Computed values

fcc Ir Σ11 (113)[1-10] symmetric tilt grain boundary containing Ru solute (Ir-site substitution at the site of greatest compression, GB area per solute 0.86 nm²) was studied in r2SCAN (remark: this method missed its lab check), where its segregation energy ΔE_seg from a bulk Ir substitutional site (negative if bound) equals -0.01 eV.